Computed values

crystal  case  method  remark  ΔE_VBM (doped minus undoped, host cores aligned) [eV]  unfolded spectral weight of the valence band maximum [%]  atom-projected weight of Sb at the valence band edge EV [%]  doping-induced conduction band edge shift (aligned at the host cores) [eV]  retained spectral weight at the conduction band minimum (CBM) [%]  fraction of the conduction band edge state on antimony [%]
heavily Sb-doped 4H-SiC (P6_3mc) with 2.08% substitution on the Si sublattice (1.0×10²¹ cm⁻³)  charge-neutral periodic doping, hexagonal site bonded to 4 carbon atoms, cell fixed to the undoped r2SCAN lattice, dopant site symmetry 3m, no spin-orbit interaction  LAK on r2SCAN geometries  not checked against measurements; another form is close in energy, and other methods may prefer it  -0.040  99  0.8  -0.087  99  7.8